Computed values

1. orthorhombic Cd₂ZnS₂Te (space group No. 44): HSE06 hybrid DFT a-axis length 4.186 Å, b lattice parameter 4.249 Å, cell length c 17.90 Å, density 5.027 g/cm3, mean distance to the closest neighbouring atom 2.526 Å, minimum interatomic distance 2.426 Å
2. tetragonal Zr₃In₂Al (space group No. 123), neutral interstitial H (Hᵢ), 24-atom host supercell, chemical potentials taken from the elemental phases: HSE06 hybrid DFT (remark: doubtful: it includes the strain energy of another functional's geometry) formation energy -0.1 eV
3. tetragonal CrGeO₄(110) slab (space group No. 109), film 4.4 angstroms in thickness: BEEF-vdW net magnetization 0.3 Bohr magnetons per atom
4. monoclinic TiS₃ (space group No. 11), Ru atom occupying a Ti lattice site (Ru_Ti), site fraction 1/8: DD-RSH-CAM computed largest gap near E_F 1.539 eV, computed energy gap between occupied and unoccupied states 1.539 eV; vs lab value: undoped TiS3 (P21/m): band gap = 1.3 eV
5. tetragonal Pt₈Cu (space group No. 139), neutral interstitial H (Hᵢ), Pt-rich case, periodic cell with 27 atoms: HSE06 hybrid DFT (remark: doubtful: it includes the strain energy of another functional's geometry) formation energy 0.4 eV
6. tetragonal SrRhPdP₂(100) slab (space group No. 119), film 8.3 angstroms in thickness: r2SCAN+rVV10 density of states within about 0.2 eV of the Fermi energy 0.445 states/eV per atom
7. cubic LiMoOsAl (space group No. 216): MACE-MPA-0 (machine-learned potential) softest optical mode frequency at q = 0 (negative if unstable) 142.2 cm-1
8. monoclinic BeAs₂(100) slab (space group No. 14), film 8.4 angstroms in thickness: HSE06 hybrid DFT ionization potential 5.4 eV
9. cubic Ba₂LaRhO₆(110) slab (space group No. 225), film 12.0 angstroms in thickness: MACE-MPA-0 (machine-learned potential) surface energy 1.0 J m-2
10. hexagonal PdAg₃ (space group No. 194), neutral Pd vacancy (V_Pd), 24-site supercell: r2SCAN meta-GGA density of states within about 0.4 eV of the Fermi energy 0.263 states/eV per atom
11. WCoNi (space group C2): HSE12s density of states within about 0.4 eV of the Fermi energy 0.501 states/eV per atom
12. rhombohedral Hf₅TiN₆ (space group No. 155), Na atom occupying a Hf lattice site (Na_Hf) (site 1 of 2), site fraction 1/20: r2SCAN meta-GGA a-axis length 5.391 Å, cell length c 16.17 Å, average bond length at the dopant site (6 nearest neighbors) 2.331 Å, ΔV_atom/V_atom 0.031 %
13. orthorhombic SrCuZn₃(100) slab (space group No. 63), film 9.0 angstroms in thickness: DFT (PBEsol) density of states within about 0.2 eV of the Fermi energy 0.594 states/eV per atom
14. VMnAl2 (space group P4/mmm): HSE06 hybrid DFT density of states within about 0.4 eV of the Fermi energy 0.396 states/eV per atom, spin polarisation near the Fermi level -40.94 %, maximum local spin moment 3.816 μB
15. orthorhombic Cu₂CdSiS₄ (space group No. 31), Nb atom occupying a Cd lattice site (Nb_Cd), site fraction 1/4: HSE06 hybrid DFT ΔE_sub 1.7 eV
16. hexagonal YPt₂Ge (space group No. 194), Ni atom occupying a Pt lattice site (Ni_Pt), site fraction 1/16: rev-vdW-DF2 density of states within about 0.4 eV of the Fermi energy 0.417 states/eV per atom
17. Pb6S2SeTe3 (space group C2/m), (010) surface, 6.6 Å film: HSE06 hybrid DFT computed band-gap energy 0.2 eV
18. triclinic CuWO₄(110) slab, film 6.9 angstroms in thickness: DFT-LDA (remark: not the ground state; doubtful: it includes the strain energy of another functional's geometry) surface energy 1.1 J m-2
19. cubic InTe (space group No. 225), Lu atom occupying an In lattice site (Lu_In), site fraction 1/16: HSE06 hybrid DFT density of states within about 0.4 eV of the Fermi energy 0.389 states/eV per atom
20. NbPt3 (space group P21/m), Sn substituting for Pt (site 3 of 4), 1 in 24: DFT (PBEsol) density of states within about 0.4 eV of the Fermi energy 0.533 states/eV per atom
21. Ta3W2Mo3 (space group R-3m), Sc substituting for Ta, 1 in 12: PET-MAD-S 1.6 (machine-learned potential) ΔE_sub 0.9 eV
22. monoclinic In₈N₃Sb₅ (space group No. 8), neutral In vacancy (V_In) (site 1 of 8), 48-site supercell: DFT (PBEsol) density of states within about 0.4 eV of the Fermi energy 0.280 states/eV per atom
23. tetragonal Cu₅Al₄ (space group No. 139): HISS computed band-gap energy 0.0 eV
24. monoclinic CoCuAl (space group No. 11): r2SCAN meta-GGA a-axis length 3.930 Å, b lattice parameter 3.070 Å, cell length c 6.332 Å, density 6.764 g/cm3, mean distance to the closest neighbouring atom 2.460 Å, ∠(a, c) of the conventional cell 106.1 degrees
25. Ta7Mo (space group Pmmm), Nb substituting for Ta (site 4 of 5), 1 in 28: r2SCAN meta-GGA ΔE_sub 0.0 eV
26. HfPdZn4 (space group P6/mmm): r2SCAN meta-GGA density of states within about 0.4 eV of the Fermi energy 0.313 states/eV per atom
27. RhSnTe (space group P21/c): HSE06 hybrid DFT computed band-gap energy 0.5 eV
28. tetragonal CaAu₂Ge₂ (space group No. 139), Sb atom occupying a Ge lattice site (Sb_Ge), site fraction 1/10: vdW-DF3-opt2 ΔE_sub 0.2 eV
29. V15Co (space group Cmmm), neutral V vacancy (site 3 of 7), 32-atom cell: DFT-LDA density of states within about 0.4 eV of the Fermi energy 1.407 states/eV per atom
30. orthorhombic In₇N₂PAs₄ (space group No. 44), neutral P-on-In antisite (P_In) (site 1 of 7), 28-site supercell: r2SCAN meta-GGA (remark: doubtful: a label or description may not fit the structure that was computed) mean outward NN displacement Δr around the defect -0.649 Å
31. SrBaCaNSb (space group Pmmm): PET-OMat-S (machine-learned potential) bulk elastic modulus 45 GPa
32. Ba2ZnIn3Ga4 (space group P-4m2): DFT (PBEsol) density of states within about 0.4 eV of the Fermi energy 0.317 states/eV per atom